DFT results

crystal & case & theory & remark & defect charge state with E_F aligned to the electrode Fermi level [e] & ΔN_Bader of the electrode due to the defect (positive for electrons gained) & closest Hf-Hf approach across the vacancy [Å] \\
\hline
V_O in a stack of (010) m-HfO2 between (001) TiN electrodes & 3-fold Hf-coordinated site in m-HfO2, 7.2 Å from the electrode's outermost plane at interface 2, 9.4×10¹³ cm⁻² & r2SCAN meta-GGA & one site in one model & 0.00 & 0.00 & 3.28 \\